| compound | space group | functional | computed band-gap energy [eV] |
|---|---|---|---|
| Mn$_{3}$Fe$_{2}$Pt$_{3}$ | No. 166 | DFT (r2SCAN) | 0.00 |
| ordered Sc$_{0.75}$Al$_{0.25}$N | No. 217 | DFT (r2SCAN) | 0.75 |
| RuPS3 | C2/m | hybrid DFT (HSE06) | 1.36 |
| Mg2Ga2O5 | P2 | DFT (r2SCAN) | 2.01 |
| Tl$_{2}$Nb$_{3}$Br$_{9}$ | No. 12 | HSEsol | 1.52 |
| LiGeTe$_{2}$ | No. 10 | r2SCAN+rVV10 | 0.00 |
| Li3Fe2(PO4)3 | R-3 | r2SCAN+U | 2.62 |
| Y$_{3}$SiN$_{4}$H | No. 186 | DFT (r2SCAN) | 2.21 |
| NbGe$_{5}$ | No. 63 | DFT (r2SCAN) | 0.00 |
| BaZrSe3 | Pnma | an optimally tuned hybrid with spin-orbit coupling | 1.22 |
| caesium tellurite (Cs$_{2}$TeO$_{3}$) | No. 164 | DFT (r2SCAN) | 3.87 |
| Te$_{2}$SO$_{7}$ | No. 31 | an optimally tuned hybrid with spin-orbit coupling | 5.59 |